DFT results

formula & symmetry & case & theory & result \\
\hline
monoclinic Au$_4$Ti & #12 & Au-site Pb (Pb$_\text{Au}$), on 1 of 24 sublattice sites & PBEsol & density of states N(E) averaged over approximately E$_F$ ± 0.4 eV 0.734 states/eV per atom \\
IrCo3Si2 & Pmc21 & - & SOGGA & density of states N(E) averaged over approximately E$_F$ ± 0.4 eV 0.898 states/eV per atom; spin polarization near the Fermi level -16.45 %; largest single-site spin moment (m$_{max}$) 0.844 μ_B \\
tetragonal Al$_3$CuRu & #107 & neutral missing Cu atom (v$_\text{Cu}$), 25-atom supercell & LDA & density of states N(E) averaged over approximately E$_F$ ± 0.4 eV 0.272 states/eV per atom \\
hexagonal Ru$_3$GdB$_2$ & #191 & neutral missing Gd atom (v$_\text{Gd}$), 36-atom supercell & PBEsol & density of states N(E) averaged over approximately E$_F$ ± 0.4 eV 0.826 states/eV per atom; spin polarization near the Fermi level 4.80 %; net spin magnetisation per cell 33.17 μ_B; largest single-site spin moment (m$_{max}$) 7.003 μ_B \\
monoclinic GaIr$_4$Y$_4$ & #12 & neutral Ga antisite on the Ir site (Ga$_\text{Ir}$) (10-fold site), 27-atom supercell & r2SCAN+SOC & density of states N(E) averaged over approximately E$_F$ ± 0.4 eV 0.587 states/eV per atom \\
hexagonal Mg$_6$Ba$_2$Ge$_3$ & #189 & - & HSE06 & density of states N(E) averaged over approximately E$_F$ ± 0.4 eV 0.299 states/eV per atom \\
Cu3Au-type InPt$_3$ & - & In-site Bi (Bi$_\text{In}$), on 1 of 8 sublattice sites & r2SCAN & density of states N(E) averaged over approximately E$_F$ ± 0.4 eV 0.614 states/eV per atom \\
tetragonal NiCo$_2$ScC & #123 & neutral Co antisite on the Ni site (Co$_\text{Ni}$), 30-atom supercell & PBEsol & density of states N(E) averaged over approximately E$_F$ ± 0.4 eV 0.682 states/eV per atom \\